{"formula": "InSc2Zn", "sg": "P4/mmm, #123", "xc": "rMS-RPBEl", "electronic DOS in a window of about ±0.2 eV centered on the Fermi energy [states/eV per atom]": 0.716, "average Fermi velocity [10⁵ m/s]": 3.132}
{"formula": "NiSn", "sg": "P63/mmc, #194", "xc": "GGA-PBEsol", "electronic DOS in a window of about ±0.2 eV centered on the Fermi energy [states/eV per atom]": 0.516, "average Fermi velocity [10⁵ m/s]": 7.072}
{"formula": "Cl2La2O3Pb2S", "sg": "Pm, #6", "xc": "LDA", "remark": "doubtful: it includes the strain energy of another functional's geometry", "formation energy from the elements [eV atom⁻¹]": -2.28}
{"formula": "InAl4P2Sb3", "sg": "R3m", "xc": "HISS", "theoretical E_gap [eV]": 0.53}
{"formula": "Hf4ZnGa", "sg": "I422", "xc": "HSE", "formation energy from the elements [eV atom⁻¹]": -0.26}
{"formula": "O6Sr2TeZn", "sg": "C2/m, #12", "xc": "GGA-PBEsol", "formation energy from the elements [eV atom⁻¹]": -2.08}
{"formula": "La2O2Zn", "sg": "I4/mmm, #139", "xc": "r²SCAN", "elastic stiffness constant C33 [GPa]": 75.78, "elastic stiffness constant C44 [GPa]": 8.45, "Voigt-Reuss-Hill Poisson ratio ν_VRH": 0.331, "polycrystalline longitudinal sound velocity [km/s]": 3.867, "transverse acoustic velocity v_T in polycrystalline form [km/s]": 1.943, "elastic Debye temperature θ_D [K]": 231.5}
{"formula": "Co4P4S3Se", "sg": "R3, #146", "case": "+1.2% equibiaxial strain in (10-10)", "xc": "r²SCAN", "V/N [Å3/atom]": 13.8}